Computed values

tetragonal PbTiO3 (P4mm), Cu substituting for Ti, 1 in 8; r2SCAN+rVV10; substitution energy: 10.02 eV
AgCuZnSnSe4 (I-4), Sn-site Ge, 1 in 4; hybrid DFT (HSE06); substitution energy: 0.38 eV
Ba10Bi4O3 (I4/mmm), Bi-site Pb (9-fold site), 1 in 8; DFT-PBEsol; substitution energy: 0.77 eV
alpha-Nb2C (Pnma), Nb-site Ti (site 2 of 2), 1 in 16; hybrid DFT (HSE06); substitution energy: 0.05 eV